HfZrZnCuSn₄ (space group #25) by r²SCAN -> volume 20.2 Å³ per atom
AgHgS (space group #46) by MACE-MPA-0+D3(BJ) (machine-learned potential) -> energy of formation -0.01 eV per atom
MnPt₇Si₂ (space group #139) by LDA -> energy of formation -0.55 eV per atom
FeCu7 (space group Fm-3m) by PBEsol (remark: not the ground state) -> energy of formation 0.12 eV per atom
In₂Ga₃As₅ (space group #44), ε_biax = +3% in the (001) plane by GFN1-xTB (tight binding) -> volume 25.2 Å³ per atom
Os3Ge (space group P63/mmc) by MACE-MPA-0 (machine-learned potential) -> volume 14.2 Å³ per atom
SnHfMoS₆ (space group #156), at 4 gigapascals by r2SCAN+rVV10 -> theoretical band gap 0.00 eV
In3Ga2N3Sb2 (space group Imm2) by r²SCAN -> density of states within about 0.2 eV of the Fermi level 0.183 states/eV per atom
RuIn₂ (space group #140), same cell size and shape as RuSn₂ by PBEsol -> bulk modulus 56 GPa
C16H22O8 (space group P-1) by rVV10 -> shear modulus (Hill average) 6.11 GPa, Young's modulus (Hill average) 15.90 GPa, Poisson's ratio (Hill average) 0.300
TiVS3Se (space group Pm) by rVV10 -> volume 19.5 Å³ per atom
Cr₂MoVN₄ (space group #187) by r2SCAN+rVV10 -> volume 8.6 Å³ per atom